DFT results

Within DFT (PBEsol), SiGe3As4O2 (No. 1) is found to have a mean distance from Ge to its nearest neighbour of 1.828 Å.